DFT results

1. MgCdZnSe₃(010) surface (Imm2, no. 44), 4.2 Å film: r2SCAN+D3(BJ) ionization potential 6.1 eV
2. SrAuP(100) surface (Immm, no. 71), 4.3 Å film: SOGGA ionization potential 3.7 eV
3. InSb₂S₄F, arsenic dopant on an antimony site (5-fold site) in a sheet, 1 in 8: r²SCAN (remark: doubtful) ionization potential 6.2 eV
4. Ba4SSe3 (R-3m), (11-20) surface, 6.9 Å film: DFT-LDA ionization potential 3.4 eV
5. AuGaTe₃(010) surface (P1̄, no. 2), 19.2 Å film: BLYP ionization potential 4.3 eV
6. Sr4PbSe5 (I4/m), (100) surface, 9.8 Å film: r²SCAN ionization potential 4.4 eV
7. Ca₅MgS₆(010) surface (C2/m, no. 12), 11.8 Å film: HSE12s ionization potential 5.0 eV
8. AgPS(100) surface (Pnma, no. 62), 11.8 Å film: HSE ionization potential 5.0 eV
9. BaTaRhO6 (P312), (11-20) surface, 10.5 Å film: GGA-PBEsol (remark: doubtful) ionization potential 5.9 eV
10. In₂Ga₂AlAs₅(100) surface (I4̄m2, no. 119), 8.2 Å film: vdW-DF3-opt1 ionization potential 5.1 eV
11. HfZr₂TiS₈ (P2, no. 3), ultrathin sheet, 2 layers: rev-vdW-DF2 ionization potential 6.4 eV
12. HfSeTe (C2/m, no. 12), ultrathin sheet, 1 layer: r²SCAN ionization potential 5.1 eV
13. MnGeO3 (C2/c), (001) surface, 5.2 Å film: r²SCAN (remark: not the ground state) ionization potential 4.9 eV
14. LaAuS₂(010) surface (C2/m, no. 12), 11.5 Å film: HSE ionization potential 5.6 eV
15. BaGeOsO₆(112̄0) surface (P312, no. 149), 5.2 Å film: r2SCAN+rVV10 ionization potential 5.8 eV
16. CdGeO3 (C2/c), (001) surface, 7.9 Å film: N12-SX ionization potential 7.5 eV
17. K₂PtH₄(100) surface (P4₂/mnm, no. 136), 5.6 Å film: DFT-LDA ionization potential 5.0 eV
18. Cu₂GeO₃(010) surface (Cc, no. 9), 5.3 Å film: HISS ionization potential 7.1 eV
19. Na2CdTiO4 (I-4), (100) surface, 12.7 Å film: r2SCAN+D3(BJ)-ATM ionization potential 6.1 eV
20. Fr2RbSb (P63/mmc), (0001) surface, 6.0 Å film: GGA-PBEsol ionization potential 2.0 eV
21. HfSeHBr, ultrathin sheet: WC (remark: doubtful) ionization potential 6.1 eV
22. KGeF₃(010) surface (P2₁/m, no. 11), 11.2 Å film: SOGGA ionization potential 6.0 eV
23. ZnSiO3 (Pnma), (100) surface, 9.8 Å film: HLE17 ionization potential 7.9 eV
24. NiAs-type BaO(101̄0) surface, 13.0 Å film: HSE ionization potential 2.4 eV; vs expt.: BaO (Fm-3m): ionisation energy = 5 eV (photoemission threshold)